Cl₈MnNa₂Np in #10 | r2SCAN+U+rVV10 | calculated bandgap 1.23 eV
FeCo2 in C2/m | r2SCAN meta-GGA | ΔE_f -0.12 eV/atom
CaHfLa₂P₄ in #10 | r2SCAN meta-GGA | magnitude of the Hf quadrupole coupling constant 839 MHz | highest zero-field quadrupole resonance frequency of the Hf nuclei 180 MHz
Sc2TaPd9 in P4/mmm | r2SCAN meta-GGA | plasma frequency 3.32 eV | Fermi velocity v_F (rms) 6.59 ×10⁵ m/s | product of resistivity and mean free path 31.1 ×10⁻¹⁶ Ω m² | minimum plasma frequency 3.31 eV | maximum plasma energy ħω_p 3.33 eV | resistivity–mean free path product along the best axis 30.4 ×10⁻¹⁶ Ω m²
AtI in Cmcm | r2SCAN+rVV10 | VB1–VB2 splitting 0.00 eV
C₁₆H₁₄Br₂S₂ in #1 | r2SCAN+rVV10 | centroid of the occupied Br 4p PDOS (E_VBM = 0) -2.75 eV
K₂SSe₂V in #2 | r2SCAN+rVV10 | VB1–VB2 splitting 0.84 eV
Cr₅Ga₂V in #115 | r2SCAN meta-GGA | mean atoms-in-molecules (AIM) charge on V 0.70 e | mean atoms-in-molecules (AIM) charge on Cr 0.14 e | mean atoms-in-molecules (AIM) charge on Ga -0.69 e